DFT results

Q: What does PBEsol give for ordered Zr0.75Ti1.25N (space group Imm2, No. 44)?
A: The density of states within about 0.4 eV of the Fermi level is 0.540 states/eV per atom, the shear modulus (Hill average) is 113.3 GPa, the Young's modulus (Hill average) is 286.5 GPa, the highest zone-centre vibration of the computed cell is 611.4 cm⁻¹, the energy of mixing from Zr2N and Ti2N in the P42/mnm structure is 42.62 meV/atom and the Poisson's ratio (Hill average) is 0.265.

Task: estimate the PET-MAD-S 1.6 (machine-learned potential) result for the titanium iridium germanide TiIrGe (space group F-43m, No. 216) (remark: without LO-TO splitting).
Answer: highest zone-center phonon 223 cm-1